First-principles data

ωB97M-V/C-PCM//B3LYP-D4 run on wet-etch step in which H3PO4 in water breaks the Hf-O bond of the HfO2 cluster model Hf(OH)3-OHf(OH)3, 1 further explicit water, etchant at 1 M, pathway in which the metal is attacked first by the new group (remark: this method missed its lab check; the change with temperature is unreliable; the metal has fewer neighbors than in many solids, so may react far more easily than its film; the metal may hold too few waters; ωB97M-V's barriers on metals are below measured ones; forms with a further bridge, which can be much lower, were left out) finished: log10 of the Eyring rate per bond in s⁻¹ (80 °C, 1 mol/L of etchant) = -0.3, log10 of the Eyring rate per bond in s⁻¹ (160 °C, 1 mol/L of etchant) = 1.8
r2SCAN-D4/SMD//B3LYP-D4 run on neutral aqueous hydrolysis of SiH(OH)2-H at the Si–H bond, associative pathway in pure water, 3 extra explicit H2O (remark: this method missed its lab check; the change with temperature is unreliable) finished: log10 of the Eyring rate per bond in s⁻¹ (80 °C, in pure water) = 0.0, log10 of the Eyring rate per bond in s⁻¹ (160 °C, in pure water) = 0.9
LC-ωPBE-D3(BJ)/SMD//B3LYP-D4 run on aqueous-phase Ge–H bond breaking induced by OH⁻ in the GeH(SiH3)(OH)–H cluster representing SiGe, associative attack at 1 molar etchant, with 3 more water molecules included explicitly (remark: this method missed its lab check; rough, as its top isn't a saddle; ωB97M-V's barriers for Ge and SiGe are far above those from measured etch rates) finished: log10 of the Eyring rate per bond in s⁻¹ (25 °C, 1 mol/L of etchant) = -5.4
ωB97M-V/C-PCM//B3LYP-D4 run on HF2⁻-induced Si–Si cleavage of SiF3-SiH2OH in water (cluster model for Si), associative attack at 1 molar etchant, with 3 more water molecules included explicitly (remark: this method missed its lab check; the change with temperature is unreliable) finished: log10 of the Eyring rate per bond in s⁻¹ (80 °C, 1 mol/L of etchant) = 5.3
PBE0-D3(BJ)/SMD//B3LYP-D4 run on HF2⁻-mediated Si–Ge bond scission in the SiGe model cluster Si(OH)F2-GeH3 in water, associative attack at 1 molar etchant, with 3 more water molecules included explicitly (remark: this method missed its lab check; the change with temperature is unreliable; ωB97M-V's barriers for Ge and SiGe are far above those from measured etch rates) finished: log10 of the Eyring rate per bond in s⁻¹ (80 °C, 1 mol/L of etchant) = 5.0
r2SCAN-D4/SMD//B3LYP-D4 run on aqueous H2O attack, assisted by H3PO4, on the Si-O bond of the Si(C2H5)(CH3)2-OSiH3 cluster (silylated oxide or low-k film model), direct mechanism with no adduct intermediate, 3 additional explicit waters, etchant concentration 1 mol/L (remark: this method missed its lab check; the change with temperature is unreliable) finished: log10 of the Eyring rate per bond in s⁻¹ (80 °C, 1 mol/L of etchant) = -3.8, log10 of the Eyring rate per bond in s⁻¹ (160 °C, 1 mol/L of etchant) = -2.6
ωB97M-V/C-PCM//B3LYP-D4 run on the aqueous cleavage of the Zn-O bond of Zn(OH)(H2O)2-OZn(OH)(H2O)2 (a cluster model of an oxide of In, Ga, Zn or Sn, such as IGZO or ITO) by H2SO4, 3 further explicit waters, etchant at 1 mol/L, its parts already together, a path on which the metal first binds the new group (remark: this method missed its lab check; the metal has fewer neighbors than in many solids, so may react far more easily than its film; the metal may hold too few waters; ωB97M-V's barriers on metals are below measured ones; forms with a further bridge, which can be much lower, were left out) finished: log10 of the Eyring rate per bond in s⁻¹ (25 °C, 1 mol/L of preassociated etchant) = 7.0
LC-ωPBE-D3(BJ)/SMD//B3LYP-D4 run on aqueous cleavage of the Si-O bond of Si(OH)3-OCH3 (a cluster model of deposited SiO2) by water (helped by H3PO4), associative attack at 1 molar etchant, with 3 more water molecules included explicitly (remark: this method missed its lab check; the change with temperature is unreliable) finished: log10 of the Eyring rate per bond in s⁻¹ (80 °C, 1 mol/L of etchant) = 0.8, log10 of the Eyring rate per bond in s⁻¹ (160 °C, 1 mol/L of etchant) = 0.9